DFT results

Al5P3As2 (C2, monoclinic); PBEsol; calculated band gap E_g: 1.37 eV
Mg2Zn2CdSe4Te (Cm, monoclinic); HSE06; calculated band gap E_g: 1.57 eV
TaPd5Al4(101) (P4/mmm, tetragonal), film thickness 11.6 Å; HSE12s; calculated band gap E_g: 0.00 eV
InGaNAs(11-20) (R3m, rhombohedral), film thickness 3.7 Å; HSE06; calculated band gap E_g: 2.23 eV
La2SeF2Cl2 (R-3m, rhombohedral); HSE06+D3; calculated band gap E_g: 3.73 eV
HfP2O6ClF (P3m1, trigonal); evGW0@PBEsol; calculated band gap E_g: 8.44 eV
SiGe(0001) (P-6m2, hexagonal), hydrogen-terminated film, 12.9 Å thick; HSE06@PBE; calculated band gap E_g: 1.26 eV; vs observed: Si0.5Ge0.5 (alloy, amorphous): optical gap 1.43 eV (film, hydrogenated a-Si,Ge:H, about 50 at.% Ge, magnetron sputtered, Tauc plot)
K2PdF3Br(010) (Amm2, orthorhombic), film thickness 14.8 Å; HISS+SOC; calculated band gap E_g: 3.20 eV
Ti4CrPd3 (P4/mmm, tetragonal); r2SCAN; calculated band gap E_g: 0.00 eV
Na2Li2HfO4 (C2/m), (001) surface, 6.1 Å film; HSE06; calculated band gap E_g: 4.16 eV
TiTa2NbC4(110) (P4mm, tetragonal), film thickness 6.6 Å; HSEsol; calculated band gap E_g: 0.00 eV
Cs2Li3I5(010) (C2/m, monoclinic), film thickness 9.3 Å; HSE06; calculated band gap E_g: 4.73 eV
Sc3Zn4Al2 (C2/m, monoclinic); r²SCAN+D3(BJ)-ATM; calculated band gap E_g: 0.00 eV
InAlO3(100) (Pnma, orthorhombic), film thickness 7.9 Å; HISS+SOC; calculated band gap E_g: 4.15 eV
KScSeTe(11-20) (R3m, rhombohedral), film thickness 8.2 Å; r2SCAN; calculated band gap E_g: 1.82 eV
Pt2Ga2Al (P-3m1, trigonal); HSE06; calculated band gap E_g: 0.00 eV